Simulation summary

- amorphous indium gallium oxide with an atomic In:Ga ratio of 3:1, O atom (bonded to 4 In; 2.88 Å from the defect) at an O vacancy holding one H (charge +1; as H on metal; the missing O was bonded to 4 In; nearest metals In at 2.2 Å, In at 2.3 Å, In at 2.3 Å, In at 2.4 Å and In at 3.6 Å): LAK on r2SCAN geometries (remark: such values missed their lab check; a learned potential made the glass) ¹⁷O QCC (C_Q) 1.79 MHz
- amorphous In-Ga-Zn-O (In:Ga:Zn = 2:3:1), O atom (bonded to 2 In and 1 Ga at 1.82 to 2.13 Å), quenched sample no. 6, free of defects: r2SCAN with semicore states (remark: such values missed their lab check; a learned potential made the glass) ¹⁷O QCC (C_Q) 4.27 MHz
- amorphous Ga-Zn oxide (Ga:Zn = 1:1), O atom (bonded to 2 Ga and 1 Zn; 3.74 Å from the defect) at interstitial H (charge -1; as a hydroxyl; nearest metals Zn at 2.4 Å, Zn at 2.4 Å, Zn at 2.6 Å, Zn at 2.7 Å and Zn at 3.2 Å): r2SCAN (remark: such values missed their lab check; a learned potential made the glass; metals trap two of the electrons; includes a lasting rearrangement of the glass) ¹⁷O QCC (C_Q) 5.01 MHz, η (EFG) 0.21
- amorphous In-Ga-Zn-O (In:Ga:Zn = 1:4:1), O atom (bonded to 3 Ga; 2.73 Å from the defect) at an O vacancy (charge +2; the missing O was bonded to 2 Ga and 1 Zn; nearest metals Ga at 1.9 Å, Zn at 2.1 Å, Ga at 2.6 Å, Ga at 3.4 Å and Ga at 3.4 Å): HSE06 on r2SCAN geometries (remark: such values missed their lab check; a learned potential made the glass; includes a lasting rearrangement of the glass) ¹⁷O QCC (C_Q) 5.87 MHz
- amorphous In-Ga-Zn-O (In:Ga:Zn = 2:1:3), O atom (bonded to 2 In, 1 Ga and 1 Zn; 3.63 Å from the defect) at interstitial H (charge +1; as a hydroxyl; nearest metals Ga at 2.4 Å, In at 2.5 Å, Zn at 2.6 Å, Zn at 2.7 Å and In at 3.2 Å): r2SCAN (remark: such values missed their lab check; a learned potential made the glass; includes a lasting rearrangement of the glass) ¹⁷O QCC (C_Q) 2.39 MHz, η (EFG) 0.17
- amorphous gallium zinc oxide with an atomic Ga:Zn ratio of 5:1, O atom (bonded to 3 Ga and 1 Zn; 3.34 Å from the defect) at an O vacancy holding one H (charge +1; as H on metal; the missing O was bonded to 3 Ga; nearest metals Ga at 1.8 Å, Ga at 1.8 Å, Ga at 2.0 Å, Zn at 2.9 Å and Ga at 3.0 Å): LAK on r2SCAN geometries (remark: such values missed their lab check; a learned potential made the glass) ¹⁷O QCC (C_Q) 2.45 MHz
- amorphous gallium zinc oxide with an atomic Ga:Zn ratio of 1:2, O atom (bonded to 1 Ga and 3 Zn; 3.18 Å from the defect) at an O vacancy (charge 0; the missing O was bonded to 1 Ga and 3 Zn; nearest metals Zn at 1.6 Å, Zn at 1.7 Å, Ga at 1.8 Å, Zn at 2.3 Å and Zn at 3.5 Å): LAK on r2SCAN geometries (remark: such values missed their lab check; a learned potential made the glass) ¹⁷O QCC (C_Q) -3.13 MHz
- amorphous indium gallium oxide with an atomic In:Ga ratio of 2:1, O atom (bonded to 2 In and 1 Ga at 1.84 to 2.57 Å), quenched sample no. 8, free of defects: LAK on r2SCAN geometries (remark: such values missed their lab check; a learned potential made the glass) ¹⁷O QCC (C_Q) 4.16 MHz
- amorphous In-Ga-Zn-O (In:Ga:Zn = 1:2:1), O atom (bonded to 3 Ga and 1 Zn; to 3 Ga without the defect; 2.39 Å from the defect) at an O vacancy (charge +2; the missing O was bonded to 2 Ga and 2 Zn; nearest metals Ga at 2.1 Å, Zn at 2.2 Å, Zn at 2.5 Å, Ga at 2.6 Å and Ga at 3.4 Å): LAK on r2SCAN geometries (remark: such values missed their lab check; a learned potential made the glass) ¹⁷O QCC (C_Q) -3.93 MHz
- amorphous In-Ga-Zn-O (In:Ga:Zn = 3:2:1), O atom (bonded to 3 In and 1 Zn; 2.85 Å from the defect) at an O vacancy (charge +2; the missing O was bonded to 1 In, 1 Ga and 1 Zn; nearest metals In at 2.2 Å, Ga at 2.5 Å, Zn at 2.7 Å, Zn at 2.7 Å and In at 3.5 Å): LAK on r2SCAN geometries (remark: such values missed their lab check; a learned potential made the glass) ¹⁷O QCC (C_Q) 2.96 MHz
- amorphous indium zinc oxide with an atomic In:Zn ratio of 5:1, O atom (bonded to 4 In; to 3 In without the defect; 3.94 Å from the defect) at an O vacancy (charge +2; the missing O was bonded to 4 In; nearest metals In at 2.1 Å, In at 2.4 Å, In at 2.6 Å, In at 3.1 Å and In at 3.1 Å): LAK on r2SCAN geometries (remark: such values missed their lab check; a learned potential made the glass) ¹⁷O QCC (C_Q) -2.10 MHz
- amorphous indium zinc oxide with an atomic In:Zn ratio of 2:1, O atom (bonded to 2 In and 2 Zn; 2.60 Å from the defect) at interstitial H (charge -1; as a hydroxyl; nearest metals Zn at 2.5 Å, Zn at 2.7 Å, In at 2.7 Å, In at 3.0 Å and In at 3.0 Å): r2SCAN (remark: such values missed their lab check; a learned potential made the glass; the structure isn't a minimum in HSE06; it may ionize in a larger cell; metals trap two of the electrons, and in HSE06 such forms are almost never as stable as charge +1; includes a lasting rearrangement of the glass) ¹⁷O QCC (C_Q) -1.74 MHz, η (EFG) 0.62
- amorphous indium gallium oxide with an atomic In:Ga ratio of 1:2, O atom (of a hydroxyl; neighbours Ga at 1.97 Å (which has 4 O), Ga at 1.98 Å (5 O), In at 2.42 Å (6 O); H at 0.998 Å; 1.0 Å from the defect) at interstitial H (charge -1; as a hydroxyl; nearest metals Ga at 2.3 Å, Ga at 2.5 Å, Ga at 2.5 Å, Ga at 2.6 Å and In at 3.0 Å): r2SCAN (remark: such values missed their lab check; a learned potential made the glass; metals trap two of the electrons, and in HSE06 such forms are almost never as stable as charge +1; includes a lasting rearrangement of the glass) ¹⁷O QCC (C_Q) -4.02 MHz, η (EFG) 0.89
- amorphous indium zinc oxide with an atomic In:Zn ratio of 1:3, O atom (bonded to 4 Zn at 1.96 to 2.01 Å), quenched sample no. 7, free of defects: LAK on r2SCAN geometries (remark: such values missed their lab check; a learned potential made the glass) ¹⁷O QCC (C_Q) -1.45 MHz
- amorphous indium zinc oxide with an atomic In:Zn ratio of 1:1, O atom (bonded to 1 In and 2 Zn; 2.68 Å from the defect) at an O vacancy (charge +2; the missing O was bonded to 4 In; nearest metals In at 1.7 Å, In at 2.5 Å, In at 2.7 Å, In at 2.7 Å and Zn at 3.5 Å): LAK on r2SCAN geometries (remark: such values missed their lab check; a learned potential made the glass; the structure isn't a minimum in HSE06) ¹⁷O QCC (C_Q) 1.62 MHz
- amorphous gallium zinc oxide with an atomic Ga:Zn ratio of 2:1, O atom (bonded to 2 Ga and 1 Zn at 1.84 to 2.04 Å), quenched sample no. 8, free of defects: r2SCAN with semicore states (remark: such values missed their lab check; a learned potential made the glass) ¹⁷O QCC (C_Q) 5.24 MHz